Simulation summary

According to PBEsol+D3, barium hexafluorostannate in Fm-3m (biaxial ε_∥ = -1.6%, (001) plane) has an atomic volume of 23 Å3/atom.

At the HSE level, LuTaO4 in Cmc21 (remark: without LO-TO splitting) shows a highest phonon wavenumber at q = 0 (without LO–TO splitting) of 938 1/cm.

At the HSE12s level, the Sc-Cu-Au-In compound Sc6CuAuIn4 in I4/mmm (biaxial ε_∥ = +3%, (001) plane) shows a calculated electronic band gap of 0.0 eV.

At the PET-OMat-S (machine-learned potential) level, ordered ScP0.25Sb0.75 in Cmmm (remark: without LO-TO splitting) shows a highest phonon wavenumber at q = 0 (without LO–TO splitting) of 264 1/cm.